crystal & method & energy relative to the initial configuration [eV] \\
\hline
Si: the Si(001) surface with 1 B, 2 Cl and 3 Si added, structure fb9d25 & PBEsol & -2.82 \\